Computed values

SevenNet-0 (machine-learned potential) run on Sb2Se2Te, atomically thin sheet, ε_biax = +1.5% in plane finished: lowest optical phonon at the zone centre (negative if imaginary) = 34.33 cm⁻¹